DFT results

compound; symmetry; case; functional; remark; result; lab value
C38-type AlMnGe (1 1 0) surface; -; -; DFT (PBEsol); -; surface energy 1.65 J/m2; -
Al2MoTi; Immm; -; DFT (r2SCAN); -; volume 15.4 Å³/atom; -
TaLa2LiO6; P2_1/c; -; an optimally tuned hybrid (PBE-based); -; "tuned fraction of short-range exact exchange 23.6 %; spread Ω of the Wannier function used in the optimal tuning 1.43 Å²"; -
Pt4Si; Pmma; -; DFT (r2SCAN); the magnetic order is undecided; "highest magnetic moment on any atom 0.31 μB; net magnetization 0.03 T; modulus of the electron spin polarization P(EF) 3 %; energy of the lowest non-ferromagnetic order relative to the ferromagnetic state 1 meV per magnetic atom"; -
Ga2SiTe5; Pnnm; -; r2SCAN+rVV10; -; heat of formation -0.23 eV atom⁻¹; -
Ni2Cu3; P-3m1; (10-10) surface; DFT (r2SCAN); -; surface energy 2.02 J/m2; -
CoNiYO4; Pmmn; -; r2SCAN+U; -; "highest magnetic moment on any atom 1.65 μB; net magnetization 0.00 T; energy of the lowest non-ferromagnetic order relative to the ferromagnetic state -3 meV per magnetic atom"; -
W2Ti2C3; R-3m; -; DFT (r2SCAN); -; bulk modulus B 301 GPa; -
Mo4W3Nb2; P-3m1; -; r2SCAN with the coupling to phonons; -; electronic specific heat coefficient γ calculated with r2SCAN 11.78 mJ/(mol K²); -
TiHf2N; Immm; -; DFT (r2SCAN); -; volume 16.2 Å³/atom; -
SnSbTe; P-3m1; -; r2SCAN+rVV10; -; bulk modulus B 48 GPa; -
Fe2Mn2Cd3Li5Rb7Se14; C2; -; r2SCAN+rVV10; -; bulk modulus B 27 GPa; -
GeMoO4; Cc; -; DFT (r2SCAN); -; "highest magnetic moment on any atom 0.27 μB; net magnetization 0.00 T; modulus of the electron spin polarization P(EF) 0.00 %"; -
Si3BN5; P-6; -; DFT (r2SCAN); -; volume 10.2 Å³/atom; -
SnIn2CdAs4; I-42m; start: HSE06; G0W0 from HSE06 with spin-orbit coupling; -; "G0W0 class margin 0.28 eV; signed inversion gap at the G0W0 level (negative when bands are inverted) 0.28 eV"; -
PdAs2O6; P-31m; -; hybrid DFT (HSE06); -; calculated minimum direct energy gap 3.53 eV; -
SnGaZnSb3; P2_1; -; r2SCAN+rVV10; -; net spin moment 0.00 Bohr magnetons per atom; -
Co2MgS4; Fd-3m; -; DFT (r2SCAN); -; net spin moment 0.00 Bohr magnetons per atom; -
Be2Cu3O5; P-4m2; -; r2SCAN+U; -; "maximal altermagnetic spin-splitting energy 0.89 eV; average altermagnetic spin splitting 0.140 eV; E(lowest non-altermagnetic order) − E(lowest altermagnetic order) 0.0 meV per magnetic atom"; -
MoO3; P21/c; -; r2SCAN+rVV10; -; heat of formation -2.05 eV atom⁻¹; MoO3 (molybdite, Pnma): formation enthalpy -745.2 kJ/mol (298 K)
Al2Mg2C2S; R-3m; -; diffusion Monte Carlo on cohesion (with LDA's fixed nodes); -; cohesive energy E_coh from diffusion quantum Monte Carlo 4.63 eV atom⁻¹; -
SnZnAu3Fe3Mo; P3m1; -; DFT (r2SCAN); -; "highest magnetic moment on any atom 3.20 μB; net magnetization 0.00 T; modulus of the electron spin polarization P(EF) 0.00 %; energy of the lowest non-ferromagnetic order relative to the ferromagnetic state -94 meV per magnetic atom"; -
Ba2AgNbO6; Fm-3m; -; hybrid DFT (HSE06); -; calculated bandgap energy 1.71 eV; -
ZrCrSe3F; P-3m1; -; r2SCAN+rVV10; -; heat of formation -1.68 eV atom⁻¹; -